Computed values

Formula & System & Theory & Remark & Quadrupole coupling C_Q of ⁶⁷Zn [MHz] \\
\hline
indium zinc oxide (amorphous, 1 In per 3 Zn) & Zn atom (bonded to 4 O at 1.95 to 2.02 Å), defect-free quenched configuration #3 & HSE06 on r²SCAN geometries & such values missed their lab check; a learned potential made the glass & -13.7 \\